Al solute atom at the [11̄0]-axis Σ11 symmetric tilt CSL boundary on the (113) plane of fcc Ir, 1 solute atom per 0.86 nm²
functional: DFT (r2SCAN)
remark: not checked against measurements
free-surface segregation energy, ΔE_seg^FS, relative to substitutional solute in bulk Ir, for the lowest-energy site on either fracture surface (negative = segregation favored): -0.68 eV